We ran DFT-r2SCAN on a threefold-coordinated As with a dangling bond, bonded to one As, one Ga and one In, near the interface of Al$_2$O$_3$ on the As-terminated In$_{0.5}$Ga$_{0.5}$As(001) surface (1.4 Å into the In0.5Ga0.5As from interface 2, the lower As-terminated (001) face of In0.5Ga0.5As against Al2O3, total charge 0, reaction: among the atoms of As-Cl + H2O, a step that breaks As-Cl, Al-O, Al-O and O-H and forms As-O, O-H, O-Al, Al-Cl and Al-O) (remark: one path at one site in one model; an end point may not be fully relaxed; the path dips below its start; not checked against measurements) and found that its initial-state energy E$_{IS}$ referenced to the isolated neutral passivated dangling bond and H$_2$O(g) is -0.69 eV.

When a Ge DB (Ge_2Si back-bonded) near SiO$_2$/relaxed Si$_{0.25}$Ge$_{0.75}$(001) (0.5 Å into the Si0.25Ge0.75 from interface 2, total charge 0, reaction: Ge-H + H2O → Ge-OH + H2) is calculated with DFT-r2SCAN (remark: one path at one site in one model; not checked against measurements), the initial-state energy E$_{IS}$ referenced to the isolated neutral passivated dangling bond and H$_2$O(g) is -0.29 eV and the relative energy of the transition structure (zero: neutral passivated defect alone + gaseous H$_2$O) is 1.79 eV.

We ran HISS on trivalent Si (one dangling bond, neighbors Ge, O and Si) near the interface between SiO$_2$ and (001)-oriented Si$_{0.5}$Ge$_{0.5}$ epitaxially strained to Si (0.7 Å into the Si0.5Ge0.5 from interface 2, total charge 0, reaction: Si-H + H2O → Si-OH + H2) (remark: one path at one site in one model; the bonds that change differ from those named; an end point may not be fully relaxed; not checked against measurements) and found that its initial-state energy E$_{IS}$ referenced to the isolated neutral passivated dangling bond and H$_2$O(g) is 0.39 eV, its relative energy of the transition structure (zero: neutral passivated defect alone + gaseous H$_2$O) is 2.15 eV and its E$_{FS}$ relative to isolated neutral passivated site + H$_2$O(g) is 0.51 eV.

When the •Si≡Si3 defect near the HfSiO$_4$/Si(001) interface (0.6 Å into the Si from interface 1, the upper (001) face of Si against HfSiO4, total charge 0, reaction: Si-H + H2O → Si-OH + H2) is calculated with r²SCAN+rVV10 (remark: one path at one site in one model; not checked against measurements), the initial-state energy E$_{IS}$ referenced to the isolated neutral passivated dangling bond and H$_2$O(g) is -1.19 eV, the relative energy of the transition structure (zero: neutral passivated defect alone + gaseous H$_2$O) is 0.84 eV and the E$_{FS}$ relative to isolated neutral passivated site + H$_2$O(g) is -0.55 eV.

When the •Si≡Si3 defect near the SiO$_2$/Si(001) interface (0.7 Å into the Si from interface 2, total charge 0, reaction: Si-H + H2O → Si-OH + H2) is calculated with DFT-HSE06 (remark: one path at one site in one model; not checked against measurements), the initial-state energy E$_{IS}$ referenced to the isolated neutral passivated dangling bond and H$_2$O(g) is -0.03 eV, the relative energy of the transition structure (zero: neutral passivated defect alone + gaseous H$_2$O) is 1.66 eV and the E$_{FS}$ relative to isolated neutral passivated site + H$_2$O(g) is -0.17 eV.

We ran RPBE on a Ga dangling bond (backed by three N) near the interface of SiO2 on the polar faces of GaN (0.7 Å into the GaN from interface 1, the Ga face, (0001), of GaN against SiO2, total charge 0, reaction: among the atoms of Ga-H + H2O, a step that breaks Ga-H and O-H and forms Ga-O, Ga-H and H-H) (remark: one path at one site in one model; not checked against measurements) and found that its initial-state energy E$_{IS}$ referenced to the isolated neutral passivated dangling bond and H$_2$O(g) is -0.71 eV and its E$_{FS}$ relative to isolated neutral passivated site + H$_2$O(g) is 0.20 eV.

When a Ge dangling bond (backed by two Ge and one O) near the interface of GeO2 on Ge(001) (0.9 Å into the Ge from interface 1, total charge 0, reaction: Ge-F + H2O → Ge-OH + HF) is calculated with DFT-r2SCAN (remark: one path at one site in one model; not checked against measurements), the initial-state energy E$_{IS}$ referenced to the isolated neutral passivated dangling bond and H$_2$O(g) is -0.20 eV, the relative energy of the transition structure (zero: neutral passivated defect alone + gaseous H$_2$O) is 0.60 eV and the E$_{FS}$ relative to isolated neutral passivated site + H$_2$O(g) is -0.13 eV.